Computed values

trigonal NbTiP₂ (P3̄m1, No. 164) by MACE-MPA-0 (machine-learned potential) -> bulk elastic modulus 179 GPa
tetragonal ZnIrCu₂ (P4/mmm, No. 123) by SevenNet-0 (machine-learned potential) -> bulk elastic modulus 161 GPa
monoclinic RuLa₂KO₆ (C2/m, No. 12) by PBEsol+SOC (remark: not the ground state) -> net magnetization 0.30 μB/atom
tetragonal GaAuSr₄ (P4/mmm, No. 123) by SG4 -> density of states N(E) averaged over approximately E_F ± 0.2 eV 0.905 states/eV per atom
rhombohedral GaInPSb (R3m, No. 160), +3.6% axial strain in the [0001] direction by r2SCAN -> volume 28.0 Å^3/atom
tetragonal RhAlMo₂ (I4/mmm, No. 139) by r2SCAN -> D_calc 9.114 g cm⁻³, mean distance to the closest neighbouring atom 2.586 Å, lattice parameter a 3.656 Å, c-axis length 8.771 Å, Al-site bond length averaged over the 12 nearest neighbours 2.765 Å
tetragonal ZnCuAgGeTe₄ (I4̄, No. 82), ε_biax = +1.5% in the (001) plane, all other strains zero by r2SCAN-L -> density of states N(E) averaged over approximately E_F ± 0.2 eV 0.102 states/eV per atom
tetragonal Ti₂SrCa₂O₇ (I4/mmm, No. 139) by r2SCAN+D3(BJ) -> harmonic mean of the directional hole effective masses 1.279 mₑ
cubic HgAlSc₂ (Fm3̄m, No. 225) by r2SCAN -> density of states N(E) averaged over approximately E_F ± 0.2 eV 0.743 states/eV per atom, average v_F 3.173 10⁵ m/s
rhombohedral MoV₆ (R3̄, No. 148), ε_biax = +3% in the (0001) plane, all other strains zero by r2SCAN -> lowest ω_opt(Γ) (< 0 if imaginary) 138.4 cm^-1
rhombohedral HfSe₂ (R3̄m, No. 166), pressure: 0.5 GPa by r2SCAN+D3(BJ) -> lattice parameter a 3.737 Å, c-axis length 18.80 Å, D_calc 7.369 g cm⁻³, mean distance to the closest neighbouring atom 2.659 Å, shortest Hf–X distance (X in the first shell) 2.659 Å, maximum first-shell bond length around hafnium 2.659 Å; vs observed: HfSe2 (P-3m1) at ambient pressure: density 7.46 g/cm³
orthorhombic Mg₂BaO₃ (Immm, No. 71), pressure: 4 GPa by G0W0+BSE -> lowest direct exciton binding energy 0.557 eV, index of refraction at 589 nm (excitons included) 1.977
MgScRuCu (F-43m) by r2SCAN -> electron-phonon resistivity at 300 K 12.8 μΩ cm
orthorhombic ScYO₃ (Imma, No. 74), pressure: 5 GPa by r2SCAN0 -> theoretical band gap 6.49 eV; vs observed: ScYO3 (phase not stated): band gap 5.8 eV (film, co-sputtered on Ge)
orthorhombic Ag₇Co (Fmmm, No. 69) by HSE12s -> theoretical band gap 0.00 eV
orthorhombic Pb₂PtCaO₆ (Cmmm, No. 65), +4.5% axial strain in the [100] direction by LDA -> volume 14.2 Å^3/atom